DFT results

| formula | space group | method | bulk modulus [GPa] | expt. |
|---|---|---|---|---|
| zinc blende CZr | F-43m | RPBE | 149 | CZr (cubic, Fm-3m): bulk modulus = 223 GPa (polycrystal, 293 K) |